[DFT-r2SCAN] rhombohedral SrUO₄: shear modulus of elasticity = 55 GPa, modulus of elasticity in tension = 148 GPa